Calculated properties

HSE06 on r2SCAN geometries gives a Zn atom (bonded to 4 O; 3.77 Å from the defect) at interstitial H (charge -1; as H on metal; nearest metals Ga at 1.7 Å, Zn at 1.9 Å, Ga at 2.4 Å, Ga at 2.6 Å and Ga at 3.2 Å) in amorphous InGaZnO4 (cooled at 3 K/ps) (remark: such values missed their lab check; a learned potential made the glass; usually not the lowest form at this charge) a ⁶⁷Zn quadrupolar coupling constant C_Q of 15.3 MHz.